Calculated properties

| compound | system | theory | remark | magnitude of the vacuum-level step across the film [eV] |
|---|---|---|---|---|
| freestanding Hf₀.₅Zr₀.₅O₂ membrane with (101) faces and 8 cation layers, derived from the centrosymmetric Pbcn polymorph | hkl relative to a 4.9 Å × 5.7 Å × 5.2 Å cell, alternating Hf and Zr cation planes, each surface covered with 3 H₂O per 41 Å² cell | LDA on r²SCAN+rVV10 geometries | not checked against measurements; sensitive to the arrangement of H | 0.01 |
| self-supporting (010)-cut sheet of orthorhombic HfO₂ (polar space group Pmn2_1, No. 31) made up of 6 layers of cations | top and bottom surfaces each with 2 H₂O added per 26 Å², Miller indices of the 3.4 × 5.1 × 3.8 Å cell | LDA on r²SCAN+rVV10 geometries | not checked against measurements; sensitive to the arrangement of H | 0.01 |